Simulation summary

Calculations on BaY2O4 (Fd-3m, no. 227) with WC yield a K0 of 112 GPa.
With WC, we obtain for a neutral Si monovacancy in NiSi2 (Fm-3m, no. 225) (24-atom cell) a near-Fermi-level density of states (DOS, window half-width ≈ 0.4 eV) of 0.285 states/eV per atom.
Calculations on InBi3Te4(100) surface (I4/mmm, no. 139) (16.0 Å film) with r2SCAN+D4 (remark: doubtful) yield a near-Fermi-level density of states (DOS, window half-width ≈ 0.2 eV) of 0.470 states/eV per atom.
Calculations on TiRh2Al (I4/mmm) with r2SCAN yield a near-Fermi-level density of states (DOS, window half-width ≈ 0.4 eV) of 0.373 states/eV per atom.
Calculations on CdSnPAs (I212121, no. 24) with r2SCAN yield a V/N of 26.9 Å^3/atom.
Calculations on Mg2Pt3Al (Cmmm, no. 65) with BEEF-vdW yield a near-Fermi-level density of states (DOS, window half-width ≈ 0.4 eV) of 0.286 states/eV per atom.
With PBEsol, we obtain for a substitutional Sc impurity at the In site (site 1 of 2) in InSb-IV (Cmcm, no. 63) (1 in 12) a substitution energy E_sub of -1.37 eV.
Calculations on a substitutional Sn impurity at the S site in stannite Cu2ZnGeS4 (1 in 16) with HSE06 (remark: doubtful: it includes the strain energy of another functional's geometry) yield a substitution energy E_sub of 3.15 eV.
Calculations on Mn substituting for Fe (site 2 of 2) in LiFeO3 (P1) (1 in 6) with HISS (remark: not the ground state) yield a calculated largest eigenvalue gap in the neighborhood of the Fermi level of 2.079 eV, a calculated ε(lowest unoccupied) − ε(highest occupied) of 2.079 eV, a total magnetic moment per cell of 17 μ_B and a maximum local spin moment of 2.789 μ_B.
With r2SCAN+SOC, we obtain for triclinic CaGe2O5 a calculated largest eigenvalue gap in the neighborhood of the Fermi level of 3.453 eV and a calculated ε(lowest unoccupied) − ε(highest occupied) of 3.453 eV.
Calculations on a (110)-cut slab of MgTaPt2 (about 12 Å thick) with HISS yield a calculated energy gap of 0.00 eV.
Calculations on a (110)-cut slab of MgAgBi (about 12 Å thick, with Au for the outermost Ag) with PBEsol yield a mean distance to the closest neighbouring atom of 2.782 Å, a vertical distance between the top and bottom atoms of 9.931 Å and a nearest-neighbour distance from a substitution site to the rest of the slab of 2.613 Å.
Calculations on Pd3ZnO6 (Cmmm, no. 65) with r2SCANh yield a calculated largest eigenvalue gap in the neighborhood of the Fermi level of 0.886 eV and a calculated ε(lowest unoccupied) − ε(highest occupied) of 0.886 eV.
With r2SCAN+rVV10+SOC, we obtain for a substitutional Hg impurity at the In site in Ag5In (R3m, no. 160) (1 in 4) (remark: doubtful) a near-Fermi-level density of states (DOS, window half-width ≈ 0.4 eV) of 0.267 states/eV per atom.
With PBEsol+DMFT, we obtain for Nb2SiC (P63/mmc, no. 194) a maximum dynamically screened moment of a d shell in the paramagnetic state of 0.055 μ_B, a highest instantaneous on-site magnetic moment of the d electrons of 1.687 μ_B and a quasiparticle mass renormalization of 1.059.
Calculations on the (010) surface of Ca2SiS4 (Fddd) (11.9 Å film) with HSE06 yield a VBM depth below vacuum of 6.63 eV.
With HSE06, we obtain for a substitutional Zr impurity at the Sc site (site 2 of 2) in ordered Sc0.4In0.2Al0.4N (I4mm, no. 107) (1 in 10) a calculated largest eigenvalue gap in the neighborhood of the Fermi level of 1.113 eV and a calculated ε(lowest unoccupied) − ε(highest occupied) of 0.000 eV.
Calculations on IrCoRhAl4 (Amm2) with OFR2 yield an E_form of -0.76 eV/atom.
Calculations on the (100) surface of MgGaAs (C2) (3.7 Å film) with LDA yield an EA of 4.24 eV.
With OFR2, we obtain for a substitutional Se impurity at the P site in Pa3P4 (I-43d, no. 220) (1 in 16) (remark: doubtful: it includes the strain energy of another functional's geometry) a substitution energy E_sub of -0.19 eV.
With r2SCAN+D3(BJ), we obtain for a substitutional Bi impurity at the Te site (site 4 of 4) in ordered Hg0.25Zn0.75Te (R3m, no. 160) (1 in 16) (remark: doubtful: it includes the strain energy of another functional's geometry) a substitution energy E_sub of 1.94 eV.
With optB88-vdW, we obtain for a substitutional Bi impurity at the Se site (site 4 of 6) in ordered Hf0.75Ti0.25S0.5Se1.5 (P3m1, no. 156) (1 in 18) (remark: doubtful: it includes the strain energy of another functional's geometry) a substitution energy E_sub of 2.94 eV.
Calculations on a substitutional Mg impurity at the Pt site in PtCoO2 delafossite (1 in 7) with r2SCAN yield a unit cell dimension a of 2.824 Å, a c-axis lattice parameter of 17.82 Å, a mean dopant-site bond length (CN = 2) of 2.011 Å and a per-atom volume change ΔV/V0 of 0.313 %.
Calculations on MgVO3 (Cmcm, no. 63) with MS1 (remark: doubtful: it includes the strain energy of another functional's geometry) yield an E_form of -2.74 eV/atom.